Formula; Functional; Remark; Log10 of the forward rate constant in s⁻¹ (200 °C); Log10 of the forward rate constant in s⁻¹ (300 °C); Log10 of the forward rate constant in s⁻¹ (400 °C); Log10 of the backward rate constant in s⁻¹ (300 °C, per site at unit coverages)
elementary step CH3CH2CH2CH* + * → CH3CH2CH2C* + H* on CoSi2(111) with Si termination; harmonic transition-state theory on optB88-vdW//rev-vdW-DF2; the same calculation in rev-vdW-DF2 missed its lab check on barriers; -0.6; 1.8; 3.5; 6.8